## GaSiWOx glass (Ga:Si:W = 51:29:20)
r²SCAN+rVV10 results
remark: a learned potential made the glass
harmonic heat capacity (500 K): 0.555 J/(g K)
harmonic heat capacity (600 K): 0.581 J/(g K)

## HfAlSiZrOx glass (Hf:Al:Si:Zr = 35:23:22:20)
r2SCAN meta-GGA results
remark: a learned potential made the glass
static dielectric constant: 12.542